First-principles data

## Cd2 Hg2 Mg2 S5 Te1 in C2, +3% uniaxial deformation along [010]
EV93 results
theoretical band gap: 1.25 eV

## Al1 Ca1 Ga1 Se4 in Ama2
DD-RSH-CAM results
theoretical band gap: 3.88 eV

## Cs3TaTe2Po2 in Fmm2
optB88-vdW results
remark: without LO-TO splitting
maximum zone-center phonon frequency (no LO-TO splitting): 212 1/cm

## ordered Zn0.6Hg0.4Te in R3m, with the lattice vectors of Cd3Hg2Te5
SCAN0 results
theoretical direct band gap: 1.137 eV

## Pt2InZn in Pmmm
r²SCAN results
D(E) averaged from about 0.2 eV below to about 0.2 eV above E_F: 0.252 states/eV per atom
direction-averaged Drude plasma frequency: 6.892 eV
orientationally averaged ρλ figure of merit: 12.52 10⁻¹⁶ Ω m²

## YTl2BiSeS3 in Pm
PBEsol results
cell volume per atom: 26.4 Å³/atom

## V5 Zn1 in Cmmm
HSE06 results
bulk modulus B_0: 180 GPa

## InPO4 (indium phosphate) in I-4
SevenNet-0+D3(BJ) (machine-learned potential) results
remark: without LO-TO splitting
maximum zone-center phonon frequency (no LO-TO splitting): 975 1/cm

## Ge4 Lu2 Mn3 Ni1 in C222
v2-sregTM results
D(E) averaged from about 0.2 eV below to about 0.2 eV above E_F: 0.518 states/eV per atom
degree of spin polarisation around E_F: 1.81 %
max. atomic spin moment m_s: 2.327 μB

## ilmenite-type ZnSnO3 in R-3, +3.6% uniaxial strain along [0001], other dimensions held
rigid-ion Morse (force field) results
energy relative to the unstrained structure: 9.562 meV/atom
longitudinal stress in uniaxial tension (+) or compression (−): 7.118 GPa

## CdSc2O4 in P-42m
r²SCAN results
formation enthalpy: -2.78 eV atom⁻¹

## Ag1 As1 Cl6 Cs1 in C2, -0.5% uniaxial deformation along [001]
r²SCAN results
remark: doubtful: the average over energy may be far from the value at the Fermi level itself, and can even change the other way
D(E) averaged from about 0.2 eV below to about 0.2 eV above E_F: 0.577 states/eV per atom